| compound | system | method | remark | electron affinity (adiabatic) [eV] |
|---|---|---|---|---|
| gaseous NHiPr | name: isopropylaminyl radical | r2SCAN-D4//ωB97X-D3(BJ) | this method's mean absolute error is over its lab check's limit | 0.61 |